* PbBi3 [No. 12]: r2SCAN+rVV10, from the Fermi surface mean intraband plasma frequency 2.20 eV
* Cs2K3O [Immm]: PBEsol G 3 GPa, modulus of elasticity in tension 7 GPa
* Ca2Cu9Au [No. 25]: r2SCAN calculated E_g 0.0 eV
* TlGeTaO5 [Pna21]: r2SCAN Debye velocity v_D 2.78 km/s, maximum speed of sound in any direction 4.69 km/s, slowest speed of sound in any crystal direction 2.06 km/s, acoustic impedance Z (polycrystal) 30.4 MRayl, Cahill–Watson–Pohl κ_L,min at T = 300 K 0.77 W/(m·K)
* PrAu3Tl2 [No. 194]: PBEsol density 14.09 g/cm³, energy relative to competing phases 80 meV/atom, D(E_F) 0.32 per eV per atom
* Be2PoTe [No. 115]: Slack's formula on r2SCAN+rVV10's elastic constants lattice thermal conductivity at 300 K from the Slack model 13.4 W/(m·K)
* Ga3O4 [No. 12]: r2SCAN density 5.01 g/cm³, energy relative to competing phases 15 meV/atom, cohesive energy per atom 4.81 eV/atom
* Ca7Si16O39 [No. 146]: PBEsol ε_∞ 2.39, frequency of the lowest-lying optic mode at the zone centre 46 1/cm, maximum zone-center phonon frequency with LO-TO splitting 1237 1/cm
* Co5Pt2 [No. 12], (001) face: r2SCAN surface formation energy 2.0 J/m2
* Mg4FeS5 [No. 166]: r2SCAN G 55 GPa, modulus of elasticity in tension 136 GPa
* Li3Pt4Ge [No. 65], spin-orbit: if heavy: the Boltzmann equation for a metal (r2SCAN, scaled by Ziman's formula, with PBEsol's spin-orbit correction) phonon-limited resistivity at 77 K from the Ziman formula (r2SCAN, including any spin-orbit correction) 1.03 uOhm cm
* (H3O)Mn7FeO16 [No. 1], element: O: r2SCAN, with a core hole average O 1s core-electron binding energy (CEBE) in the core-hole approach 529.07 eV, range of O 1s core-level binding energies across sites 5.19 eV
* Ag2AlBO4 [No. 82]: perturbation theory (r2SCAN) ε_inf specified in the AMSET settings 4.2
* La4In2O9 [No. 14]: r2SCAN K_0 103 GPa
* Ba4Au2Sn21 [Fmm2]: r2SCAN net spin moment 0.0 μ_B/atom
* Ag3SbS4 [No. 31]: HSE06 net spin moment 0.0 μ_B/atom
* Fe3Ni3B2 [No. 4]: r2SCAN+DMFT at 600 K with a fixed double counting sensitivity of the electrical resistivity to a factor-of-ten decrease in the assumed scattering rate 2 %, DMFT-calculated S²/ρ in the PM phase at 600 K 0.2 μW/(cm K²), DMFT-calculated κ_el at 600 K 10.9 W/(m·K)
* MgMo2O6 [No. 136]: HSE06 calculated E_g 2.3 eV
* GdNbO3 [Pca21]: r2SCAN density 7.56 g/cm³, energy relative to competing phases -35 meV/atom, cohesive energy per atom 7.04 eV/atom
* TmGeO [P63mc]: Meep, on r2SCAN with the gap of HSE06 wire-grid polarizer extinction ratio at 365 nm 38.5 dB, transmittance of the wire-grid polariser at a wavelength of 365 nm 58 %
* NaFePtO4 [No. 26]: r2SCAN+U formation energy per atom -1.4 eV/atom
* Sc2C [No. 164]: HSE06+D3 density 3.29 g/cm³, energy relative to competing phases 61 meV/atom
* MnFe6Co2 [No. 12], (31-1) face: r2SCAN surface formation energy 2.5 J/m2
* ScMn4Co8Ga3 [Pm-3m], (100) surface: r2SCAN surface formation energy 2.0 J/m2